Simulation summary

- sodium iodate (NaIO3) in Pnma, (100) surface, 12.8 Å slab: GGA-PBEsol VBM depth below vacuum 7.09 eV
- AlAg3 in R-3m, (11-20) surface, 7.2 Å slab: GGA-PBEsol calculated energy gap 0.00 eV
- KLiSO4 in P31c, Cd substituting for Li, 1 in 6: HSE calculated maximum gap around the Fermi energy 3.305 eV, calculated ε(lowest unoccupied) − ε(highest occupied) 1.705 eV, total spin moment m_s of the cell 1 μ_B, highest spin moment of any atom 0.203 μ_B
- RaPo in Fm-3m, (110) surface, 12.9 Å slab: PET-MAD-S 1.6 (machine-learned potential) surface formation energy 0.55 J/m2
- SnPbSSe in P2/m: r²SCAN a 7.348 angstrom, b-axis lattice constant 4.241 angstrom, c-axis length 7.349 angstrom
- In3N2As in P3m1, Sn substituting for In (site 1 of 6), 1 in 18: MACE-MPA-0 (machine-learned potential) energy of substitution 0.22 eV
- PbSr2F6 in Immm: AM05 (remark: doubtful: it includes the strain energy of another functional's geometry) formation energy -3.34 eV per atom
- Cu2RuBa3O9 in P-3m1, neutral barium vacancy (site 1 of 2), supercell of 30 atoms: PBEsol+DMFT largest long-lived d-shell local moment in the paramagnetic state 0.435 μ_B, largest unscreened (instantaneous) d-shell local moment 1.749 μ_B
- AgAu2Mn in I-4m2, (100) surface, 4.0 Å slab: HSEsol highest spin moment of any atom 4.642 μ_B
- AlWO4 in P2_1/c, (010) surface, 6.8 Å slab: r²SCAN calculated energy gap 0.00 eV
- B4PAs2Sb in R3m, (11-20) surface, 6.8 Å film: r²SCAN VBM depth below vacuum 5.33 eV
- Rh5Co8Ni3 in P3m1: GGA-PBEsol C13 142.1 GPa, C33 443.4 GPa, C44 93.86 GPa, highest spin moment of any atom 1.855 μ_B, VRH Poisson's ratio 0.295